First-principles data

The (001) facet of Cu$_2$CdGeSe$_2$S$_2$ in C2, #5 (half a layer of Cd termination above Se) was studied in r²SCAN, where its outer atoms move out from slab middle (Cd) equals -0.98 Å.
The (0001) facet of SrZn$_2$Sb$_2$ in P-3m1, #164 (Zn termination above Sb) was studied in r2SCAN+rVV10, where its outer atoms move out from slab middle (Zn) equals -0.33 Å.
The (100) facet of C$_{11}$H$_{10}$Cl$_2$CuIN$_2$S$_2$ in P-1, #2 (Cl termination above H) was studied in r2SCAN+rVV10, where its outer atoms move out from slab middle (Cl) equals 0.06 Å.
Within r2SCAN+rVV10, the (0001) facet of Ge$_5$As$_2$Te$_8$ in P-3m1, #164 (Te termination above As) is found to have an outer atoms move out from slab middle (Te) of -0.01 Å.
The (110) surface of antiperovskite Ba3SnO in Pm-3m (ending in half a plane of Ba over BaSnO) was studied in r2SCAN+rVV10, where its outer atoms move out from slab middle (Ba) equals -0.40 Å.
Within r²SCAN, the (100) facet of SrTiO$_3$ (STO) in P4mm, #99 (half a layer of TiO$_2$ termination above SrO) is found to have an outer atoms move out from slab middle (Ti) of -0.11 Å.
The (100) surface of MgCoGe in P4/nmm (ending in MgCoGe over MgCoGe) was studied in r²SCAN, where its outer atoms move out from slab middle (Mg) equals 0.10 Å, its outer atoms move out from slab middle (Co) equals -0.10 Å and its outer atoms move out from slab middle (Ge) equals 0.16 Å.
Within r²SCAN, the (110) facet of AuCu3-type YIn$_3$ in Pm-3m, #221 (half a layer of YIn termination above 2 In) is found to have an outer atoms move out from slab middle (Y) of -0.21 Å and an outer atoms move out from slab middle (In) of 0.06 Å.
The (100) facet of Rh$_2$P (dirhodium phosphide) in Fm-3m, #225 (half a layer of P termination above 2 Rh) was studied in r²SCAN, where its outer atoms move out from slab middle (P) equals -0.35 Å.
The (11-20) facet of wurtzite gallium antimonide in P6$_3$mc, #186 (GaSb termination above GaSb) was studied in r2SCAN+rVV10, where its outer atoms move out from slab middle (Ga) equals -0.51 Å and its outer atoms move out from slab middle (Sb) equals 0.23 Å.
Within r²SCAN, the (001) facet of KBe$_2$B$_3$O$_7$ in C2/c, #15 (O termination above Be) is found to have an outer atoms move out from slab middle (O) of -0.19 Å.
The (100) facet of Sr$_8$PtSi$_2$O$_{14}$ in C2, #5 (O termination above O and Sr) was studied in r²SCAN, where its outer atoms move out from slab middle (O) equals -0.34 Å.
Within r²SCAN, the (100) facet of Sr$_2$ZnGe$_2$O$_7$ in P-42$_1$m, #113 (O termination above Sr) is found to have an outer atoms move out from slab middle (O) of -0.28 Å.
Within r²SCAN, the (100) facet of W$_{17}$O$_{47}$ in P2/m, #10 (O termination above W, O, O and WO$_2$) is found to have an outer atoms move out from slab middle (O) of -0.59 Å.
The (101) facet of HgGeSe in P2$_1$/m, #11 (Hg termination above Ge and Se) was studied in r2SCAN+rVV10, where its outer atoms move out from slab middle (Hg) equals -0.89 Å.
The (100) surface of Ba3P3N7 in P2/c (ending in half a plane of Ba over N) was studied in r²SCAN, where its outer atoms move out from slab middle (Ba) equals -0.31 Å.
Within r²SCAN, the (001) surface of CrNbN in P4/nmm (ending in N over Nb) is found to have an outer atoms move out from slab middle (N) of 0.00 Å.
Within r2SCAN+rVV10, the (101) facet of Y$_5$AgTe$_4$ in I4/m, #87 (half a layer of Y termination above Te and Y) is found to have an outer atoms move out from slab middle (Y) of -0.53 Å.
The (111) facet of rock-salt thorium monoarsenide (half a layer of Th termination above As) was studied in r2SCAN+rVV10, where its outer atoms move out from slab middle (Th) equals -0.38 Å.
Within r²SCAN, the (11-1) surface of Ca3La2Si4 in P21/c (ending in half a plane of Ca over La) is found to have an outer atoms move out from slab middle (Ca) of -0.16 Å.
Within r²SCAN, the (001) facet of SrP$_3$ in C2/m, #12 (Sr termination above 3 P) is found to have an outer atoms move out from slab middle (Sr) of -0.31 Å.
Within r²SCAN, the (10-10) facet of ErCuGe in P6$_3$mc, #186 (CuGe termination above 2 Er) is found to have an outer atoms move out from slab middle (Cu) of -0.13 Å and an outer atoms move out from slab middle (Ge) of -0.04 Å.
Within r²SCAN, the (101) facet of D023 hafnium trialuminide (half a layer of Al termination above Al, Al and Hf) is found to have an outer atoms move out from slab middle (Al) of 0.02 Å.
Within r²SCAN, the (001) facet of BaAg$_2$VS$_4$ in I222, #23 (Ag termination above 2 S) is found to have an outer atoms move out from slab middle (Ag) of -0.28 Å.
Within r2SCAN+rVV10, the (1-10) facet of La(H$_2$PO$_2$)$_3$·H$_2$O in P-1, #2 (H termination above H$_2$O, PO, 2 H, O, PO, H, LaP and 2 O) is found to have an outer atoms move out from slab middle (H) of 0.10 Å.
Within r²SCAN, the (100) facet of AgB$_3$O$_5$ in Pna2$_1$, #33 (O termination above O and B) is found to have an outer atoms move out from slab middle (O) of 0.02 Å.
The (110) facet of Zr$_4$ON in I4$_1$md, #109 (2 Zr termination above ON) was studied in r²SCAN, where its outer atoms move out from slab middle (Zr) equals -0.30 Å.
Within r²SCAN, the (010) facet of Ca$_4$Hf$_4$O$_{11}$ in Pm, #6 (half a layer of Ca$_2$O termination above 2 O) is found to have an outer atoms move out from slab middle (O) of -0.01 Å.
The (20-1) surface of Zr5N2 in C2/c (ending in half a plane of N over 2 Zr) was studied in r²SCAN, where its outer atoms move out from slab middle (N) equals -0.38 Å.
Within r²SCAN, the (100) facet of Ca$_2$Pt$_6$B in Fm-3m, #225 (half a layer of Ca$_2$Pt$_2$ termination above Pt$_4$B) is found to have an outer atoms move out from slab middle (Pt) of -0.37 Å and an outer atoms move out from slab middle (Ca) of -0.06 Å.
Within r²SCAN, the (100) surface of Gd3ONSe2 in C2/m (ending in Se over Gd) is found to have an outer atoms move out from slab middle (Se) of -0.16 Å.
The (101) facet of Al$_2$SbAs in I-42d, #122 (half a layer of Al termination above As) was studied in r2SCAN+rVV10, where its outer atoms move out from slab middle (Al) equals -0.74 Å.